Hf2N2IBr, freestanding sheet, 2L, parallel, top-layer I over bottom-layer Hf by HSE06@PBE -> calculated band gap 1.53 eV